DFT results

We ran r2SCAN+rVV10 on the (110) facet of LiLuMg₁₈Se₁₆S₄ (P4/m, no. 83) and found that its surface energy per unit area is 0.71 J/m².

When the (110) facet of stishovite (silica) is calculated with r2SCAN meta-GGA, the surface energy per unit area is 1.43 J/m². Measurements on SiO2 (phase not stated) find a mean surface energy of 0.287 J/m² (surface free energy in vacuo).

We ran r2SCAN meta-GGA on the (110) surface of Cu3TaTe4 (P-43m) and found that its surface energy per unit area is 0.53 J/m².

When the (102) facet of ZnGa₂GeN₄ (I-42m, no. 121) is calculated with r2SCAN meta-GGA, the surface energy per unit area is 2.03 J/m².

When the (111) facet of silver sulfide Ag₂S₃ (Fdd2, no. 43) is calculated with r2SCAN+rVV10, the surface energy per unit area is 0.35 J/m².

When the (0001) facet of potassium zinc aluminum arsenide KZnAlAs₂ (P3m1, no. 156) is calculated with r2SCAN+rVV10 (remark: may be polar), the surface energy per unit area is 0.61 J/m².

We ran r2SCAN+rVV10 on the (011) facet of Cs₂(NO₃)Cl (Pnma, no. 62) and found that its surface energy per unit area is 0.21 J/m².

When the (0001) facet of KGaAl₂SnP₄ (P6₃mc, no. 186) is calculated with r2SCAN+rVV10 (remark: may be polar), the surface energy per unit area is 0.70 J/m².